* Ni4As3Bi (space group Pmm2): PBE formation energy -0.2 eV per atom
* Cu2InGaO4 (space group P2/m): PW91 formation energy -1.2 eV per atom
* TiMoCo4 (space group F-43m): PBEsol formation energy -0.1 eV per atom
* CuGe2SnO5 (space group P3m1): LDA formation energy -1.1 eV per atom
* VSeTe (space group P-6m2): PBEsol (remark: doubtful: it includes the strain energy of another functional's geometry) formation energy -0.5 eV per atom
* YScN2 (space group Cm): PET-OMat-S (machine-learned potential) formation energy -1.8 eV per atom
* Hf5SiN8 (space group I-4): PBEsol formation energy -1.4 eV per atom
* MgSnO2 (space group P4mm): MACE-MPA-0 (machine-learned potential) (remark: doubtful: it includes the strain energy of another functional's geometry) formation energy -1.9 eV per atom